Simulation summary

[r²SCAN+rVV10] Ag₃CuIn₄Te₈ (space group P4̄), neutral vacant tellurium site (Va_Te), Wyckoff position 4h (0.24, 0.25, 0.13), in the Te-rich limit: energy of formation with atoms fixed at their unrelaxed positions = 3.17 eV, net moment change = 0.0 Bohr magnetons
[r2SCAN] NbPtSi (space group Pnma), neutral vacant platinum site (Va_Pt), under platinum-rich conditions: energy of formation with atoms fixed at their unrelaxed positions = 2.65 eV, net moment change = 0.0 Bohr magnetons
[r2SCAN] Ba6Mg23 (space group Fm-3m), neutral Ba vacancy, Ba-rich: energy of formation with atoms fixed at their unrelaxed positions = 2.13 eV, net moment change = -0.1 Bohr magnetons
[r²SCAN+rVV10] Cd₄Te₃Se (space group Pmm2), neutral vacant selenium site (Va_Se), under selenium-rich conditions: energy of formation with atoms fixed at their unrelaxed positions = 3.89 eV, net moment change = 0.0 Bohr magnetons
[r²SCAN+rVV10] Hg₂Cd₂ZnTe₅ (space group I4̄m2), neutral vacant cadmium site (Va_Cd), under cadmium-rich conditions: energy of formation with atoms fixed at their unrelaxed positions = 2.80 eV, net moment change = 0.0 Bohr magnetons
[r2SCAN] WPt₆Cu₅ (space group Cmmm), neutral vacant copper site (Va_Cu), Wyckoff 2d, x = 0, y = 0, z = 0.5, copper-rich growth conditions: energy of formation with atoms fixed at their unrelaxed positions = 0.95 eV, net moment change = 0.0 Bohr magnetons
[r2SCAN] ZrCo₃B₂ (space group R3̄m), neutral vacant boron site (Va_B), under boron-rich conditions: energy of formation with atoms fixed at their unrelaxed positions = 2.76 eV
[r2SCAN] Cd2GeP4 (space group Pnma), neutral Cd vacancy, Cd-rich: energy of formation with atoms fixed at their unrelaxed positions = 2.24 eV, net moment change = 0.0 Bohr magnetons